Calculated properties

EuScAs (space group I4/mmm) was studied in r2SCAN, where its interband contribution to ε_2 at 3 eV equals 11 and its interband contribution to ε_2 at 5 eV equals 9.0.
hexagonal AsCTi2 (space group P6_3/mmc, #194) was studied in r2SCAN, where its interband contribution to ε_2 at 0.5 eV equals 46, its interband contribution to ε_2 at 0.75 eV equals 26, its interband contribution to ε_2 at 1 eV equals 21, its interband contribution to ε_2 at 1.25 eV equals 23, its interband contribution to ε_2 at 1.5 eV equals 22 and its interband contribution to ε_2 at 2 eV equals 17.
Within r2SCAN, tetragonal Hf-V compound HfV2 (space group I4/mmm, #139) is found to have an interband contribution to ε_2 at 0.5 eV of 50, an interband contribution to ε_2 at 0.75 eV of 39, an interband contribution to ε_2 at 1 eV of 32, an interband contribution to ε_2 at 1.25 eV of 25, an interband contribution to ε_2 at 1.5 eV of 20 and an interband contribution to ε_2 at 2 eV of 20.
orthorhombic strontium arsenide SrAs2 (space group Pnma, #62) was studied in r²SCAN+rVV10, where its interband contribution to ε_2 at 0.5 eV equals 12, its interband contribution to ε_2 at 0.75 eV equals 10, its interband contribution to ε_2 at 1 eV equals 5.2, its interband contribution to ε_2 at 1.25 eV equals 4.3, its interband contribution to ε_2 at 1.5 eV equals 5.1 and its interband contribution to ε_2 at 2 eV equals 6.1.
Within r2SCAN, tetragonal Ca-Cu-Zn compound Ca5CuZn4 (space group P4/mmm, #123) is found to have an interband contribution to ε_2 at 3 eV of 6.4 and an interband contribution to ε_2 at 5 eV of 3.9.
monoclinic yttrium hafnium nitride Y5HfN6 (space group C2/m, #12) was studied in r2SCAN, where its interband contribution to ε_2 at 3 eV equals 4.5 and its interband contribution to ε_2 at 5 eV equals 3.9.
Within r2SCAN, tetragonal Zr-Ir-In compound Zr12IrIn3 (space group P4/mmm, #123) is found to have an interband contribution to ε_2 at 0.5 eV of 102, an interband contribution to ε_2 at 0.75 eV of 67, an interband contribution to ε_2 at 1 eV of 51, an interband contribution to ε_2 at 1.25 eV of 38, an interband contribution to ε_2 at 1.5 eV of 29 and an interband contribution to ε_2 at 2 eV of 23.
Ta2Nb5W (space group I4/mmm) was studied in r2SCAN, where its interband contribution to ε_2 at 0.5 eV equals 57, its interband contribution to ε_2 at 0.75 eV equals 17, its interband contribution to ε_2 at 1 eV equals 9.8, its interband contribution to ε_2 at 1.25 eV equals 9.8, its interband contribution to ε_2 at 1.5 eV equals 12 and its interband contribution to ε_2 at 2 eV equals 17.
Within r2SCAN, L12 GaNi3 is found to have an interband contribution to ε_2 at 3 eV of 9.0 and an interband contribution to ε_2 at 5 eV of 7.2.
Within r2SCAN, trigonal Ca-Ag-Ga-Al compound CaAgGa2Al2 (space group P-3m1, #164) is found to have an interband contribution to ε_2 at 3 eV of 19 and an interband contribution to ε_2 at 5 eV of 5.0.
Y6AuTe5 (space group C2/m) was studied in r²SCAN+rVV10, where its interband contribution to ε_2 at 3 eV equals 5.3 and its interband contribution to ε_2 at 5 eV equals 8.8.
NaAg3Cl6 (space group Cmmm) was studied in r²SCAN+rVV10, where its interband contribution to ε_2 at 0.5 eV equals 35, its interband contribution to ε_2 at 0.75 eV equals 7.6, its interband contribution to ε_2 at 1 eV equals 7.8, its interband contribution to ε_2 at 1.25 eV equals 3.3, its interband contribution to ε_2 at 1.5 eV equals 0.94 and its interband contribution to ε_2 at 2 eV equals 2.0.